{"formula": "CH₃-functionalized a-SiO₂ with 4.1 Si-CH₃ sites per nm²", "case": "C atom (in C5H2F6O2; bonded to O and 2 C, and to C of the surface) of reacted hexafluoroacetylacetone (enol) (turned into C6H5F6O2 (with CH3 from the slab, on Si)), coverage 0.69 per nm²", "xc": "HSE06 ΔSCF on r2SCAN+rVV10 geometries", "remark": "its lab check passed, but had no case like this; one small patch, and a learned potential made the glass; other products may be lower", "BE(C 1s) relative to E_vac of the surface prior to adsorption (single-line experimental calibration) [eV]": 293.08}